Calculated properties

Task: estimate the r2SCAN molecular dynamics result for the recoil ejection of SiH from the surface of Si(111), with one H on each top Si atom, then modified (added H: 1.7 per nm²) (kick along the outward normal to the group SiH as a whole, which has 3 Si-Si bonds to the surface and whose Si lies 1.50 Å below the highest atom, 1.15 nm² cell at 0 K, one trajectory after a recoil of 9.896 eV).
Answer: Δz of SiH at 6.73 fs 0.54 Å, Δz of SiH at 13.92 fs 1.06 Å, Δz of SiH at 22.43 fs 1.58 Å, Δz of SiH at 33.52 fs 2.08 Å, Δz of SiH at 47.79 fs 2.51 Å and Δz of SiH at 70.28 fs 3.01 Å